Ba3Tm2ReO9 in P-3m1 was studied in r2SCAN, where its ρλ product along the least favorable axis equals 560 ×10⁻¹⁶ Ω m² and its current spin polarization equals 100 %. Within r2SCAN, Rh3B2 in Fdd2 is found to have an unscreened intraband plasma energy of 4.95 eV, a minimum Drude plasma frequency over polarization directions of 4.21 eV, a LSPR quality factor −ε′/ε″ (λ = 633 nm) of 0.19, a solar absorptance of an opaque sample of 40 %, a daylight transmittance of a 10 nm film of 29 % and a width of the hyperbolic region of 0.00 eV. BaCu2Ag in R-3m was studied in r2SCAN, where its colour parameter L* equals 77, its a* value equals 7, its CIE b* equals 1 and its CIELAB chroma C* equals 7. Heusler SmCu2In was studied in r2SCAN, where its bulk modulus K equals 91 GPa. Cs3Mo2O6F3 in P63/mmc was studied in HSE06, where its theoretical bandgap energy equals 5.7 eV. Within r2SCAN, Ba2Ni7P4 in Pmn2_1 is found to have a Ba 5d PDOS at EF (states/eV/Ba atom) of 0.40, a Ni 3d PDOS at EF (states/eV/Ni atom) of 0.74 and a P 3p PDOS at EF (states/eV/P atom) of 0.43. Rb2SrPbBr6 in P2_1/c was studied in r2SCAN+rVV10, where its ΔHf equals -1.8 eV atom⁻¹. Within r2SCAN, Sc2PdIn in P4/mmm is found to have a Pd quadrupolar coupling constant CQ (absolute value) of 27.5 MHz, a highest NQR transition frequency for Pd of 8.26 MHz, a main component Vzz of the EFG tensor at In of -7.77 ×10²¹ V/m², an In-site field-gradient asymmetry parameter of 0.00, an In quadrupolar coupling constant CQ (absolute value) of 145 MHz and a highest NQR transition frequency for In of 24.2 MHz. K2ZnGeTe4 in I-42m was studied in r2SCAN+rVV10, where its ΔHf equals -0.7 eV atom⁻¹. Within HSE06, SrLaAgTe3 in Pnma is found to have a theoretical direct band gap of 1.61 eV, a theoretical energy gap including spin-orbit interaction of 1.37 eV and a theoretical spin-orbit-corrected direct band-gap energy of 1.37 eV. Rb2SnBr2Cl2 in I4/mmm was studied in r2SCAN+rVV10, where its main component Vzz of the EFG tensor at Br equals 10.5 ×10²¹ V/m², its Br-site field-gradient asymmetry parameter equals 0.00, its Br quadrupolar coupling constant CQ (absolute value) equals 78.3 MHz, its highest NQR transition frequency for Br equals 39.1 MHz, its main component Vzz of the EFG tensor at Cl equals 9.03 ×10²¹ V/m² and its Cl-site field-gradient asymmetry parameter equals 0.23. YCuAl4Ge2 in R-3m was studied in r2SCAN, where its bulk modulus K equals 90 GPa. Ba2PdAuAl6 in R-3m was studied in r2SCAN, where its colour parameter L* equals 79, its a* value equals 2, its CIE b* equals 0.00 and its CIELAB chroma C* equals 2. Sr2Pb3O8 in C2/m was studied in r2SCAN+SOC, where its magnitude of the valence-band spin splitting equals 0.00 meV, its linear spin-splitting coefficient for holes equals 0.00 eV Å, its spin-orbit-induced spin splitting in the conduction band equals 0.00 meV and its conduction band spin splitting parameter αc equals 0.00 eV Å. 4H-BaCrO3 was studied in r2SCAN+U, where its unscreened intraband plasma energy equals 1.41 eV, its minimum Drude plasma frequency over polarization directions equals 1.25 eV, its solar absorptance of an opaque sample equals 82 %, its daylight transmittance of a 10 nm film equals 86 %, its width of the hyperbolic region equals 0.00 eV and its mean interband ε″ (800–2500 nm) equals 4.1. Zn2GeSe4 in I-4 was studied in r2SCAN, where its average QTAIM charge of Zn equals 0.81 e, its average QTAIM charge of Ge equals 1.03 e and its average QTAIM charge of Se equals -0.66 e. Sr3Ag4Al4 in I-43m was studied in r2SCAN (remark: elastically unstable), where its volumetric mass density equals 4.99 g/cc. Within r2SCAN, the 121Sb Mössbauer spectrum of TlSn2SbO8 in Cmmm is found to have an antimony isomer shift referenced to InSb of 8.41 mm/s, a quadrupole coupling eQV_zz at the Sb site of -3.37 mm/s, a main component Vzz of the EFG tensor at Sb of 7.69 ×10²¹ V/m² and a Sb-site field-gradient asymmetry parameter of 0.08. Rb2Cu2NiF6 in C2/m was studied in r2SCAN+U, where its energy separation to the next valence band of the same spin equals 0.06 eV. Within HSE06, Co(BrO4)2·6H2O in P-3m1 is found to have a theoretical direct band gap of 3.47 eV. FeCo2RhN in P4/mmm was studied in r2SCAN, where its mean interband ε″ (800–2500 nm) equals 33. NaLi2Fe(CO3)(PO4) in P2_1 was studied in r2SCAN+U, where its main component Vzz of the EFG tensor at C equals 3.05 ×10²¹ V/m², its C-site field-gradient asymmetry parameter equals 0.07, its main component Vzz of the EFG tensor at P equals 1.13 ×10²¹ V/m² and its P-site field-gradient asymmetry parameter equals 0.87. SbAs3Se6 in P21/m was studied in r2SCAN+rVV10, where its shear elastic modulus equals 11.2 GPa, its tensile modulus equals 29.6 GPa, its Poisson's ratio σ equals 0.32, its volumetric mass density equals 5.31 g/cc, its inverse volume compressibility equals 24.0 GPa and its AU equals 9.7. La6PdIn3 in P21/m was studied in r2SCAN, where its 5s-projected electron count per In site in the occupied bands equals 1.2, its occupied In 5s band center relative to the Fermi level equals -5.36 eV, its 5p-projected electron count per In site in the occupied bands equals 2.0 and its occupied In 5p band center relative to the Fermi level equals -1.44 eV. Y4AsP2Se in P2/m was studied in r2SCAN, where its 46 component of the elastic stiffness tensor in Voigt notation equals 19.2 GPa. Within r2SCAN+U, La2CoCrO6 in R-3 is found to have a Co local moment of 0.06 μB and a Cr local moment of 2.38 μB. HfOsGe in P-62m was studied in r2SCAN, where its ΔHf equals -0.6 eV atom⁻¹. Rb3K2PuO6 in C2/m was studied in r2SCAN+U, where its ΔHf equals -2.1 eV atom⁻¹. Within r2SCAN+rVV10 shifted to the HSE06 gap, C24H34Cl2N4NiO4P2S4 in P-1 is found to have a static refractive index n(0) of 1.70, an optical permittivity ε_opt of 2.88, a 589 nm refractive index of 1.72, a double refraction at long wavelengths of 0.234, a birefringence at a wavelength of 589 nm of 0.256 and a Vd of 36. K3Tl3GeBr8 in R-3m was studied in r2SCAN+rVV10 shifted to the HSE06 gap, where its refractive index for 589 nm light polarised normal to the c axis equals 1.97 and its refractive index nc at 589 nm equals 2.01. CsRbHgF6 in P3m1 was studied in r2SCAN, where its main component Vzz of the EFG tensor at Cs equals 0.51 ×10²¹ V/m², its Cs-site field-gradient asymmetry parameter equals 0.13, its Cs quadrupolar coupling constant CQ (absolute value) equals 0.042 MHz, its highest NQR transition frequency for Cs equals 0.009 MHz, its main component Vzz of the EFG tensor at Rb equals -0.75 ×10²¹ V/m² and its Rb-site field-gradient asymmetry parameter equals 0.02. Within r2SCAN+rVV10, MgZnSe2 in Pmn21 is found to have a 11 component of the elastic stiffness tensor in Voigt notation of 94.6 GPa, a 12 component of the elastic stiffness tensor in Voigt notation of 30.7 GPa, a 13 component of the elastic stiffness tensor in Voigt notation of 48.2 GPa, a 22 component of the elastic stiffness tensor in Voigt notation of 94.4 GPa, a 23 component of the elastic stiffness tensor in Voigt notation of 51.3 GPa and a 33 component of the elastic stiffness tensor in Voigt notation of 76.0 GPa.